DFT results

Calculations on an O atom (bonded to 1 In and 2 Zn; to 2 In and 2 Zn without the defect; 3.35 Å from the defect) at interstitial H (charge +1; as a hydroxyl; nearest metals In at 2.6 Å, Ga at 2.6 Å, In at 3.0 Å, Ga at 3.0 Å and Zn at 3.5 Å) in a-InGaZnO4 at a low density of 5.53 g/cm³ with LAK on r2SCAN geometries (remark: such values missed their lab check; a learned potential made the glass; includes a lasting rearrangement of the glass) yield a C_Q(¹⁷O) of 2.78 MHz.